Simulation summary

Task: estimate the r2SCAN result for a neutral Si vacancy in HfNi2Si2 (I4/mmm) (Si-rich).
Answer: unrelaxed E$_{form}$ 3.10 eV and Δμ$_{tot}$ 0.0 μB

Q: What does r2SCAN give for the V$_{Sb}^{×}$ defect in SrMnSbF (#129) (Sb-rich)?
A: The unrelaxed E$_{form}$ is 3.52 eV and the Δμ$_{tot}$ is 1 μB.

Q: What does r2SCAN+rVV10 give for the V$_{S}^{×}$ defect in Bi$_{2}$In$_{4}$S$_{9}$ (#11) (site 2e at 0.37 0.25 0.26, S-rich)?
A: The unrelaxed E$_{form}$ is 3.02 eV and the Δμ$_{tot}$ is 0.0 μB.

Task: estimate the r2SCAN result for the V$_{Mg}^{×}$ defect in Sm$_{4}$Mg$_{3}$Co$_{2}$ (#10) (site 1b at 0 0.5 0, Mg-rich).
Answer: unrelaxed E$_{form}$ 1.45 eV and ΔM$_{tot}$ (excluding 4f moments) 0.4 μB

Task: estimate the r2SCAN result for the V$_{Ge}^{×}$ defect in GeNb$_{3}$O$_{6}$ (#193) (Ge-rich) (remark: Another defect let the crystal relax to a form that is 14 meV per atom lower, so the crystal is unstable at 0 K, and these numbers are for the undistorted form).
Answer: unrelaxed E$_{form}$ 1.01 eV and Δμ$_{tot}$ 0.0 μB

Task: estimate the r2SCAN result for the V$_{Cu}^{×}$ defect in red copper oxide (#63) (site 4c at 0 0.31 0.25, Cu-rich).
Answer: unrelaxed E$_{form}$ 0.23 eV

Q: What does r2SCAN+rVV10 give for the V$_{S}^{×}$ defect in CdInPS (#160) (S-rich)?
A: The unrelaxed E$_{form}$ is 3.70 eV and the Δμ$_{tot}$ is 0.0 μB.

Q: What does r2SCAN give for the v$_{V}^{×}$ defect in V$_{2}$CAs (#194) (V-rich)?
A: The unrelaxed E$_{form}$ is 3.28 eV and the Δμ$_{tot}$ is 0.0 μB.

Q: What does r2SCAN give for a neutral V vacancy in V5Ge3 (P63/mcm) (site 4d at 1/3 2/3 0, V-rich)?
A: The unrelaxed E$_{form}$ is 1.87 eV and the Δμ$_{tot}$ is -1.6 μB.

Q: What does r2SCAN give for a neutral Al vacancy in Sr3Al2Si2 (Immm) (Al-rich)?
A: The unrelaxed E$_{form}$ is 2.03 eV.

Q: What does r2SCAN+rVV10 give for the V$_{Co}^{×}$ defect in Ho$_{6}$CoTe$_{2}$ (#189) (Co-rich)?
A: The unrelaxed E$_{form}$ is 1.12 eV and the ΔM$_{tot}$ (excluding 4f moments) is -1.3 μB.

Q: What does r2SCAN give for a neutral Al vacancy in Gd3Al5O12 (Ia-3d) (site 24d at 0.38 0 0.25, Al-rich)?
A: The unrelaxed E$_{form}$ is 13.17 eV and the Δμ$_{tot}$ is 1 μB.

Q: What does r2SCAN give for the V$_{Cr}^{×}$ defect in cementite-type Cr$_{3}$C (site 8d at 0.18 0.06 0.66, Cr-rich)?
A: The unrelaxed E$_{form}$ is 2.07 eV and the Δμ$_{tot}$ is 1.3 μB.

Q: What does r2SCAN give for the V$_{Ga}^{×}$ defect in Heusler Co$_{2}$MnGa (#225) (Ga-rich) (remark: ends as Co on Ga's site beside a vacancy of Co)?
A: The unrelaxed E$_{form}$ is 4.46 eV and the Δμ$_{tot}$ is 6.5 μB.

Task: estimate the r2SCAN result for the V$_{Ge}^{×}$ defect in CaMn$_{2}$Ge$_{2}$ (#139) (Ge-rich).
Answer: unrelaxed E$_{form}$ 2.23 eV and Δμ$_{tot}$ 0.0 μB

Task: estimate the r2SCAN result for the V$_{Si}^{×}$ defect in CrB-type yttrium monosilicide (Si-rich).
Answer: unrelaxed E$_{form}$ 2.75 eV

Q: What does r2SCAN give for the V$_{Ga}^{×}$ defect in InGa$_{7}$As$_{8}$ (#216) (site 24g at 0.0 0.25 0.25, Ga-rich)?
A: The unrelaxed E$_{form}$ is 3.91 eV.

Task: estimate the r2SCAN result for the V$_{Rb}^{×}$ defect in Rb$_{2}$CdP$_{2}$O$_{7}$ (#14) (site 4e at 0.24 0.02 0.39, Rb-rich).
Answer: unrelaxed E$_{form}$ 5.56 eV and Δμ$_{tot}$ 1 μB

Q: What does r2SCAN give for the V$_{Y}^{×}$ defect in Gd$_{3}$Y$_{5}$O$_{12}$ (#1) (site 1a at 0.97 0.18 0.72, Y-rich)?
A: The unrelaxed E$_{form}$ is 15.52 eV and the Δμ$_{tot}$ is -1 μB.

Q: What does r2SCAN give for the V$_{Zn}^{×}$ defect in Zn$_{2}$SnGeN$_{4}$ (#82) (site 2c at 0 0.5 0.25, Zn-rich)?
A: The unrelaxed E$_{form}$ is 5.64 eV and the Δμ$_{tot}$ is 2 μB.

Q: What does r2SCAN give for a neutral Cl vacancy in Ba2CuO2Cl (R-3m) (Cl-rich)?
A: The unrelaxed E$_{form}$ is 4.91 eV and the Δμ$_{tot}$ is 1 μB.

Q: What does r2SCAN give for the V$_{Ru}^{×}$ defect in Co$_{3}$Ru (#187) (Ru-rich)?
A: The unrelaxed E$_{form}$ is 1.63 eV and the Δμ$_{tot}$ is 0.0 μB.

Q: What does r2SCAN give for the V$_{Cu}^{×}$ defect in monoclinic Cu$_{2}$SiS$_{3}$ (site 4a at 0 0.25 0.5, Cu-rich)?
A: The unrelaxed E$_{form}$ is 0.55 eV.

Task: estimate the r2SCAN+rVV10 result for a neutral Nb vacancy in 1T-NbS2 (P-3m1) (Nb-rich).
Answer: unrelaxed E$_{form}$ 5.02 eV and Δμ$_{tot}$ 0.0 μB